DFT results

orthorhombic TiOBr (#59), 600 K
functional: r2SCAN+U+rVV10
ω at 50% κph accumulation: 87 1/cm
ω at 90% κph accumulation: 492 1/cm

CsBeCl3 (C2/m), at 300 K
functional: r2SCAN+rVV10
ω at 50% κph accumulation: 26 1/cm
ω at 90% κph accumulation: 80 1/cm